{"compound": "HfB2", "space_group": "P6/mmm, #191", "system": "vacancy-assisted Mo migration, substitutional on the Hf site, paired with V_Hf", "method": "PBEsol on r²SCAN geometries", "magnetic moment of Mo at the transition state [μ_B]": 0.11}
{"compound": "PtAl2", "space_group": "Fm-3m, #225", "system": "vacancy-assisted Mo migration, substitutional on the Al site, paired with V_Al", "method": "optB86b-vdW on r²SCAN geometries", "magnetic moment of Mo at the transition state [μ_B]": 0.75}